DFT results

| formula | symmetry | case | theory | remark | result | measured |
|---|---|---|---|---|---|---|
| Hf$_{2}$Zr$_{3}$N$_{4}$(10$\bar{1}$1) | P$\bar{3}$m1 | film 10.9 angstroms in thickness | LDA | - | density of states within about 0.2 eV of the Fermi level 0.456 states/eV per atom | - |
| ordered HfS$_{0.5}$Se$_{1.5}$ | - | point defect V$_\text{Hf}^{×}$ (site 3 of 3) in a sheet, 36-atom supercell | GGA-PBEsol | doubtful | work function 6.0 eV | - |
| MgScNi$_{4}$ | F$\bar{4}$3m | - | LDA | - | density of states within about 0.4 eV of the Fermi level 0.830 states/eV per atom | - |
| ScRu$_{2}$Ga$_{2}$(100) | P4/mbm | film 10.6 angstroms in thickness | r²SCAN | - | work function 4.5 eV | - |
| Y$_{2}$CoZn(110) | Fm$\bar{3}$m | film 9.6 angstroms in thickness | r2SCAN+rVV10 | - | density of states within about 0.2 eV of the Fermi level 0.933 states/eV per atom | - |
| D019 Fe3Ge | P63/mmc | (10-10) surface, 4.4 Å film | r²SCAN | doubtful: it includes the strain energy of another functional's geometry | surface energy 1.4 J/m2 | - |
| GdAl$_{2}$Si$_{2}$(11$\bar{2}$0) | P$\bar{3}$m1 | film 8.3 angstroms in thickness | HSE | - | net magnetic moment 1.6 μB/atom | - |
| RuRh$_{3}$(0001) | P6$_{3}$/mmc | film 8.6 angstroms in thickness | LDA | - | density of states within about 0.2 eV of the Fermi level 1.519 states/eV per atom | - |
| InAu2Bi | Pm | neutral Au interstitial, 24-atom cell | HSE | - | density of states within about 0.4 eV of the Fermi level 0.322 states/eV per atom | - |
| ordered Hf$_{0.75}$Ti$_{0.25}$Se$_{2}$ | R$\bar{3}$m | atomically thin sheet, 1L | vdW-DF3-opt1 | - | electron affinity 5.4 eV | - |
| ordered Ta$_{2.5}$Nb$_{1.5}$CN | P3m1 | point defect Sb$_\text{Nb}$ (site 1 of 3), sublattice concentration 1/12 | r2SCAN-L | - | density of states within about 0.4 eV of the Fermi level 0.403 states/eV per atom | - |
| MgPb$_{2}$SnSe$_{4}$(010) | C2/m | film 10.4 angstroms in thickness | GGA-PBEsol | doubtful: the gap is so narrow that the bands may be crossed or inverted | computed band gap 0.1 eV | - |
| NiIn$_{6}$ | P4/mmm | - | PBEsol+DMFT | - | largest lasting moment of a d shell in the paramagnet 0.071 μB; largest instantaneous moment of a d shell 0.952 μB; mass enhancement of the quasiparticles 1.089 | - |
| dhcp iron monohydride | P6$_{3}$/mmc | - | r2SCAN+rVV10 | - | net magnetic moment 1.3 μB/atom | FeH (ε' (double hcp), P63/mmc): saturation moment per atom = 1.1 μB (0 K, approximate, x about 1) |
| InNiSb | F$\bar{4}$3m | - | GGA-PBEsol | - | elastic constant C44 32.60 GPa; Poisson's ratio (Hill average) 0.328; longitudinal speed of sound in a polycrystal 4.199 km/s; transverse speed of sound in a polycrystal 2.126 km/s; elastic Debye temperature 262.6 K | - |
| MgAg5Zn | P4/mmm | neutral Ag-on-Mg antisite, 28-atom cell, from the pure elements | HSE | doubtful: it includes the strain energy of another functional's geometry | formation energy 0.6 eV | - |